Computed values

compound & space group & theory & mean atomic volume [Å^3/atom] \\
\hline
W5TiN6 & P3m1 & DFT (r2SCAN) & 11.7 \\